InKP$_2$S$_7$ [C2, No. 5], (001) biaxial strain, ε$_∥$ = -2.25%, ε$_⊥$ = 0 by PBEsol → reciprocal of the direction-averaged inverse hole effective mass 0.843 m_0, elastic strain energy 5.671 meV per atom, average in-plane stress (tensile positive) -1.622 GPa
Mn$_2$CdO$_4$ [Fddd, No. 70] by revTPSS (remark: doubtful) → reciprocal of the direction-averaged inverse hole effective mass 1.797 m_0
TiSnPb$_2$O$_6$ [P4mm, No. 99] by r2SCAN → reciprocal of the direction-averaged inverse hole effective mass 0.657 m_0
ZnGaInO$_4$ [R3m, No. 160] by PBEsol (remark: doubtful) → reciprocal of the direction-averaged inverse hole effective mass 1.000 m_0
TaSr$_2$ScO$_6$ [Pmm2, No. 25] by r²SCAN+rVV10 (remark: doubtful) → reciprocal of the direction-averaged inverse hole effective mass 1.463 m_0
Sc$_5$In$_2$N$_7$ [I-4m2, No. 119] by PBEsol → reciprocal of the direction-averaged inverse hole effective mass 1.170 m_0
Mg2NF [P-3m1] by r2SCAN (remark: doubtful) → reciprocal of the direction-averaged inverse hole effective mass 0.547 m_0
SnSi$_4$C$_5$ [Imm2, No. 44] by r2SCAN → reciprocal of the direction-averaged inverse hole effective mass 0.577 m_0
AlSc$_2$Ga$_3$PN$_5$ [P3, No. 143], (11-20) in-plane biaxial strain of +4.5% by PBE → reciprocal of the direction-averaged inverse hole effective mass 0.430 m_0
SnSiO$_4$ [Pc, No. 7], (001) in-plane biaxial strain of +4.5% by GLLB-SC → reciprocal of the direction-averaged inverse hole effective mass 5.922 m_0
SnSSe, two-dimensional crystal, biaxial in-plane strain ε = +6% by PBEsol+SOC → reciprocal of the direction-averaged inverse hole effective mass 1.929 m_0
MoW$_2$O$_9$ [P-3m1, No. 164], (11-20) in-plane biaxial strain of +2.4% by PBEsol (remark: doubtful) → reciprocal of the direction-averaged inverse hole effective mass 1.854 m_0
NbTaAl$_2$S$_8$ [C2, No. 5], (001) in-plane biaxial strain of -3% by RPBE (remark: doubtful) → reciprocal of the direction-averaged inverse hole effective mass 1.032 m_0
SnTi$_2$PbO$_6$ [P4mm, No. 99] by PBEsol → reciprocal of the direction-averaged inverse hole effective mass 0.454 m_0, Voigt–Reuss–Hill shear modulus 39.72 GPa, VRH-averaged elastic modulus E 100.7 GPa, C$_{11}$ 250.7 GPa, C$_{12}$ 57.71 GPa
Al$_2$GaN$_3$ [P3m1, No. 156], (0001) in-plane biaxial strain of -2% by LDA → reciprocal of the direction-averaged inverse hole effective mass 0.678 m_0
Tl$_2$BiAsSnS$_6$ [P3, No. 143] by r2SCAN → reciprocal of the direction-averaged inverse hole effective mass 1.095 m_0
Zn$_3$SSe$_2$ [Cmc2$_1$, No. 36], (100) in-plane biaxial strain of -3% by r2SCAN → reciprocal of the direction-averaged inverse hole effective mass 0.372 m_0, elastic strain energy 15.70 meV per atom, average in-plane stress (tensile positive) -3.728 GPa
Ga$_5$P$_3$As$_2$ [R3m, No. 160], -1.5% strain applied along the [1-100] axis by vdW-DF2 → reciprocal of the direction-averaged inverse hole effective mass 0.131 m_0
Ti$_2$ZnCdO$_6$ [R3, No. 146], (0001) in-plane biaxial strain of -1% by PBEsol (remark: doubtful) → reciprocal of the direction-averaged inverse hole effective mass 1.601 m_0
ZnSnO$_2$ [P2$_1$/m, No. 11] by PBEsol+D3(BJ) (remark: doubtful) → reciprocal of the direction-averaged inverse hole effective mass 0.631 m_0
AgScBr$_4$ [P2/m, No. 10], -0.8% strain applied along the [001] axis by PBE+D3(BJ) → reciprocal of the direction-averaged inverse hole effective mass 1.008 m_0, elastic strain energy 0.178 meV per atom, uniaxial stress σ (positive in tension) -0.212 GPa
TaLaBa$_2$O$_6$ [C2/m, No. 12] by PBE (remark: doubtful) → reciprocal of the direction-averaged inverse hole effective mass 1.775 m_0
Zn$_2$MgO$_3$ [P3m1, No. 156], (10-10) in-plane biaxial strain of +1.5% by PBEsol → reciprocal of the direction-averaged inverse hole effective mass 0.713 m_0, elastic strain energy 2.834 meV per atom, average in-plane stress (tensile positive) 2.704 GPa
Sn$_3$Sr$_2$BaO$_9$ [P4/mmm, No. 123], (001) in-plane biaxial strain of +3% by PBEsol (remark: doubtful) → reciprocal of the direction-averaged inverse hole effective mass 1.086 m_0, elastic strain energy 22.60 meV per atom